First-principles data

When hexagonal ordered W0.5Mo0.5Se2 in P-6m2 is calculated with r²SCAN+rVV10, the Ps is 0.0 μC cm⁻². We ran r²SCAN on LiTaO3 in P4mm and found that its Ps is 27.7 μC cm⁻², its upper limit of the energy barrier to polarisation reversal is 34.2 meV/atom, its polar well depth ΔE per atom (upper bound) is 34.2 meV/atom, its upper bound on the ideal switching field is 27.0 MV/cm and its excess energy of the non-polar reference phase over the polar crystal is 34.2 meV/atom. As measured, LiTaO3 (lithium niobate type) has a spontaneous polarisation of 50 μC/cm². We ran r²SCAN+rVV10 on triclinic barium iridium fluoride (BaIr2F12) in P-1 and found that its Ps is 0.0 μC cm⁻². When BaAl2O4 in P212121 is calculated with r²SCAN, the Ps is 0.0 μC cm⁻². We ran r²SCAN+rVV10 on hexagonal MoW3Se4S4 in P-6m2 and found that its Ps is 0.0 μC cm⁻². We ran r²SCAN on orthorhombic calcium zinc hafnium sulfide (Ca2ZnHfS5) in Cmc21 and found that its Ps is 36.3 μC cm⁻², its upper limit of the energy barrier to polarisation reversal is 62.6 meV/atom, its polar well depth ΔE per atom (upper bound) is 62.6 meV/atom, its upper bound on the ideal switching field is 37.3 MV/cm and its excess energy of the non-polar reference phase over the polar crystal is 62.6 meV/atom. When brownmillerite-type Fe2Sr2O5 in Ima2 is calculated with r²SCAN+U, the Ps is 32.5 μC cm⁻², the upper limit of the energy barrier to polarisation reversal is 85.7 meV/atom, the polar well depth ΔE per atom (upper bound) is 85.7 meV/atom, the upper bound on the ideal switching field is 49.9 MV/cm and the excess energy of the non-polar reference phase over the polar crystal is 85.7 meV/atom. We ran r²SCAN+U on CaMnF4 in P4/nbm and found that its Ps is 0.0 μC cm⁻². When hexagonal chromium vanadium sulfide (CrVS4) in P-6m2 is calculated with r²SCAN+rVV10, the Ps is 0.0 μC cm⁻². When orthorhombic GaCu2NdSr2O7 in Ima2 is calculated with r²SCAN (remark: 4f levels left out), the Ps is 23.2 μC cm⁻², the upper limit of the energy barrier to polarisation reversal is 44.8 meV/atom, the polar well depth ΔE per atom (upper bound) is 44.8 meV/atom, the upper bound on the ideal switching field is 36.3 MV/cm and the excess energy of the non-polar reference phase over the polar crystal is 44.8 meV/atom. When CsMo3Br3Cl4 in P-31c is calculated with r²SCAN+U+rVV10, the Ps is 0.0 μC cm⁻². When brannerite-type zinc metavanadate is calculated with r²SCAN, the Ps is 0.0 μC cm⁻². We ran r²SCAN on monoclinic VO2F (vanadium dioxyfluoride) in Cc and found that its Ps is 97.0 μC cm⁻², its upper limit of the energy barrier to polarisation reversal is 86.4 meV/atom, its polar well depth ΔE per atom (upper bound) is 86.4 meV/atom, its upper bound on the ideal switching field is 20.5 MV/cm and its excess energy of the non-polar reference phase over the polar crystal is 86.4 meV/atom. We ran r²SCAN on Sr2CaWO6 in Pmmn and found that its Ps is 0.0 μC cm⁻². We ran r²SCAN on orthorhombic zinc vanadium nitride (Zn2VN3) in Cmc21 and found that its Ps is 123 μC cm⁻², its upper limit of the energy barrier to polarisation reversal is 147 meV/atom, its polar well depth ΔE per atom (upper bound) is 147 meV/atom, its upper bound on the ideal switching field is 29.2 MV/cm and its excess energy of the non-polar reference phase over the polar crystal is 147 meV/atom. When rhombohedral manganese titanium tin oxide (Mn2TiSnO6) in R3 is calculated with r²SCAN+U, the Ps is 63.0 μC cm⁻², the upper limit of the energy barrier to polarisation reversal is 26.2 meV/atom, the polar well depth ΔE per atom (upper bound) is 26.2 meV/atom, the upper bound on the ideal switching field is 16.4 MV/cm and the excess energy of the non-polar reference phase over the polar crystal is 26.2 meV/atom.